Simulation summary

BaCoEr2O5 (Immm, no. 71) | r²SCAN+U shifted to the HSE06 gap (remark: 4f levels left out) | lowest photon energy with direct absorption coefficient α_dir ≥ 1 μm⁻¹ 3.90 eV | calculated energy difference ΔE (absorption onset minus band gap) 0.67 eV | lowest photon energy with direct absorption coefficient α_dir ≥ 10 μm⁻¹ 5.23 eV | coefficient of direct absorption for 589 nm light 0.00 per μm | ideal solar cell efficiency for a 0.5 μm thick absorber with direct absorption only 0.2 %
ErIK2O6 (R-3m, no. 166) | r2SCAN | E_f -1.8 eV atom⁻¹